First-principles data

Rh5NiIn6 (space group P2/m), neutral Rh vacancy (site 2 of 3), 24-atom cell / WC / N(E) within ~0.4 eV of E_F: 0.474 states/eV per atom
tetragonal ordered Ta5Ge2.5Si0.5 (space group I422, No. 97), Ga substituting for Ge (9-fold site), 5% Ga doping / r²SCAN / N(E) within ~0.4 eV of E_F: 0.347 states/eV per atom
Ca3Ga2Ge4 (space group C2/m), Al substituting for Ge (next to 1 Ga and 2 Ge), 1 in 12 / r²SCAN / N(E) within ~0.4 eV of E_F: 0.198 states/eV per atom
trigonal Hf2TaS4Se2 (space group P-3m1, No. 164) / r2SCAN+D3(BJ) / N(E) within ~0.4 eV of E_F: 0.283 states/eV per atom
monoclinic Mo2Ru3Si3Ge2 (space group P2/m, No. 10), neutral missing Mo atom, 30-atom supercell / HSE06 / N(E) within ~0.4 eV of E_F: 0.330 states/eV per atom
monoclinic Pd4Ag3 (space group C2/m, No. 12) / PBEsol / N(E) within ~0.4 eV of E_F: 0.898 states/eV per atom
tetragonal Ba2Au3Sn4Bi (space group P-4m2, No. 115), neutral missing Ba atom, 30-atom supercell / PBEsol / N(E) within ~0.4 eV of E_F: 0.406 states/eV per atom
tetragonal SrCoSi (space group P4/nmm, No. 129), neutral missing Si atom, 24-atom supercell / r²SCAN / N(E) within ~0.4 eV of E_F: 0.673 states/eV per atom
TiZn2 Laves phase / HSE06 / N(E) within ~0.4 eV of E_F: 0.339 states/eV per atom / spin polarization ratio near the Fermi energy: -5.59 % / maximum local spin moment: 1.325 μB
tetragonal La2TiIr3Si4 (space group P-4m2, No. 115) / HSE06 / N(E) within ~0.4 eV of E_F: 0.517 states/eV per atom
L21 TiMn2Al, In substituting for Al, 1/8 substitution / vdW-DF-cx (remark: doubtful) / N(E) within ~0.4 eV of E_F: 0.763 states/eV per atom / spin polarization ratio near the Fermi energy: -73.28 % / net magnetic moment of the simulation cell (spin only): 23.6 μB / maximum local spin moment: 1.771 μB
MgY2Cu2 (space group P4/mbm), Lu substituting for Y, 25% Lu / HSE06 / N(E) within ~0.4 eV of E_F: 0.719 states/eV per atom
trigonal AuAg8In3 (space group P3m1, No. 156), neutral antisite In on the Au sublattice, 48-atom supercell / LDA (remark: doubtful) / N(E) within ~0.4 eV of E_F: 0.258 states/eV per atom
SnGe3 (space group R-3m), Si substituting for Sn, 1 in 8 / PBEsol / N(E) within ~0.4 eV of E_F: 0.081 states/eV per atom
orthorhombic Sn4As3S (space group Cmmm, No. 65), neutral missing As atom (site 2 of 2), 32-atom supercell / PBEsol / N(E) within ~0.4 eV of E_F: 0.401 states/eV per atom
monoclinic RuRh2Pt6 (space group C2/m, No. 12), neutral missing Pt atom (next to 6 Pt, 5 Rh and 1 Ru), 36-atom supercell / PBEsol / N(E) within ~0.4 eV of E_F: 1.414 states/eV per atom
mitrofanovite Pt3Te4 (space group R-3m), Ga substituting for Pt (next to 3 Pt and 3 Te), 1 in 12 / WC / N(E) within ~0.4 eV of E_F: 0.367 states/eV per atom
tetragonal Y2AuAg3 (space group P4mm, No. 99), Sr substituting for Y (next to 6 Ag and 4 Au), 1/8 substitution / PBEsol / N(E) within ~0.4 eV of E_F: 0.376 states/eV per atom
monoclinic ZrCu7Al5 (space group C2, No. 5) / HSE03 / N(E) within ~0.4 eV of E_F: 0.235 states/eV per atom
ZrTi5C6 (space group P-3m1), neutral C vacancy (site 2 of 3), 48-atom cell / r²SCAN / N(E) within ~0.4 eV of E_F: 0.181 states/eV per atom
Ti2MnTe6, 2D form / HLE17 / N(E) within ~0.4 eV of E_F: 0.477 states/eV per atom / spin polarization ratio near the Fermi energy: 53.78 % / maximum local spin moment: 3.656 μB
rhombohedral CuSn2SeS3 (space group R-3m, No. 166), neutral C interstitial defect, 28-atom supercell / PBEsol / N(E) within ~0.4 eV of E_F: 0.224 states/eV per atom
trigonal Sc3Rh2PdGa3 (space group P31m, No. 157), neutral antisite Rh on the Ga sublattice, 27-atom supercell / MGGAC / N(E) within ~0.4 eV of E_F: 0.589 states/eV per atom
rhombohedral Ru2Ni2Cu3 (space group R3m, No. 160) / MS0 / N(E) within ~0.4 eV of E_F: 0.928 states/eV per atom
trigonal TaWSe2Te2 (space group P3m1, No. 156), neutral missing Ta atom (next to 6 Se), 36-atom supercell / rev-vdW-DF2 (remark: doubtful: the cells may differ in a second way, such as a distortion that only some of them made, so their differences needn't come from the stated change) / N(E) within ~0.4 eV of E_F: 0.411 states/eV per atom
trigonal NbSnS2Se2 (space group P-3m1, No. 164), Al substituting for Sn, 1/4 substitution / HSE06+D3(BJ) / N(E) within ~0.4 eV of E_F: 0.239 states/eV per atom
hexagonal La3NiAl5 (space group P-62m, No. 189), Sn substituting for Al (6-fold site), 10% Sn doping / PBEsol / N(E) within ~0.4 eV of E_F: 0.658 states/eV per atom
CsCl-type ruthenium aluminide, Pb substituting for Ru, 1/16 substitution / HSE06 / N(E) within ~0.4 eV of E_F: 0.420 states/eV per atom
tetragonal Sc4MoAl3 (space group I4/mmm, No. 139), Ti substituting for Sc, 25% Ti doping / HSE06 / N(E) within ~0.4 eV of E_F: 0.358 states/eV per atom
orthorhombic distrontium cuprate (space group Immm, No. 71), vanadium substituting for Sr, 1/10 substitution / vdW-DF-C09 (remark: doubtful: the cells may be in different spin or electronic states, so their differences needn't come from the stated change) / N(E) within ~0.4 eV of E_F: 0.216 states/eV per atom
1T-niobium diselenide / rev-vdW-DF2 / N(E) within ~0.4 eV of E_F: 0.546 states/eV per atom
TiIrSi (space group Pnma) / r2SCAN+rVV10 / N(E) within ~0.4 eV of E_F: 0.607 states/eV per atom